Q: What does r2SCAN+rVV10 give for the reaction [C5H14NSi]* + Hf(OiPr)4 → OiPr* + [C5H14NSi]Hf(OiPr)3* (Hf(OiPr)4 = tetraisopropoxohafnium) at a full inhibitor layer of (dimethylamino)trimethylsilane (bound by SiMe3(NMe2) → SiC5H14N* + ½ H2; 1.9 per nm²) on bare Ru(0001) surface (1.57 nm² cell) (remark: not checked against measurements; an unconfirmed saddle)?
A: The TS energy relative to separated reactants is 1.28 eV and the activation energy from the adsorbed state is 1.71 eV.

Q: What does ωB97M-V//r2SCAN+rVV10 give for the reaction O-H* + HfCl4 → O-HfCl3* + HCl at a full inhibitor layer of methanesulfonic acid (bound by MeSO3H + OH* → CH3SO3* + H2O; 3.4 per nm²) on a-SiO₂ with an OH site density of 4.1 sites/nm² (1.45 nm² cell) (remark: not checked against measurements; one patch of a glass that a learned potential made; the slab has a lower form)?
A: The TS energy relative to separated reactants is 0.23 eV, the activation energy from the adsorbed state is 1.74 eV, the ΔETS, inhibited minus uninhibited surface, each at its best site is 0.95 eV, the reaction energy from the separated reactants to the adsorbed products is 0.12 eV and the net reaction energy with reactants and products at infinite separation is -0.43 eV.

Q: What does optB88-vdW//r2SCAN+rVV10 give for the reaction O-H* + Mo(PhEt)2 → O-Mo(PhEt)(PhEt·H)* (Mo(PhEt)2 = bis(ethylbenzene)molybdenum) at a full inhibitor layer of butylphosphonic acid (bound by BuPO3H2 + OH* → PC4H10O3* + H2O; 5.4 per nm²), less one molecule per cell, on amorphous Al2O3 with 7.2 OH per nm² (1.11 nm² cell) (remark: not checked against measurements; from a constrained structure, not a true saddle; one patch of a glass that a learned potential made; the reference layer relaxed to a lower form; the slab has a lower form)?
A: The TS energy relative to separated reactants is 7.55 eV and the ΔETS, inhibited minus uninhibited surface, each at its best site is 7.52 eV.

Task: estimate the r2SCAN+rVV10 result for the reaction MoCl5 → MoCl4* + Cl* at a full inhibitor layer of acetylacetone (enol) (bound by Hacac → C5H7O2* + ½ H2; 2.7 per nm²) on bare W(110) surface (1.48 nm² cell) (remark: not checked against measurements; an unconfirmed saddle; other bonds change too; the inhibitors move aside, over an unknown barrier).
Answer: TS energy relative to separated reactants -1.21 eV, activation energy from the adsorbed state 0.50 eV and ΔETS, inhibited minus uninhibited surface, each at its best site 5.55 eV